First-principles data

formula	method	remark	reaction threshold energy from thermochemistry at 0 K [eV]
gas-phase dissociative ionization e⁻ + SnMeI3 → SnMeI2⁺ + I + 2 e⁻	PBE0-D3(BJ)//ωB97X-D3(BJ)	not checked against measurements	9.80
gas-phase negative ion formation via e⁻ + TeOCl₂ → TeOCl + Cl⁻	ωB97M-V//ωB97X-D3(BJ)	not checked against measurements	-1.00
gas-phase negative ion formation via e⁻ + RuI₂(CO)₃ → RuI(CO)₃ + I⁻	r2SCAN-D4//ωB97X-D3(BJ)	not checked against measurements	-0.95
the gas-phase dissociative ionization e⁻ + Zn(nBu) → Zn + nBu⁺ (rearranged) + 2 e⁻	B2GP-PLYP-D3(BJ)//ωB97X-D3(BJ)	not checked against measurements	7.50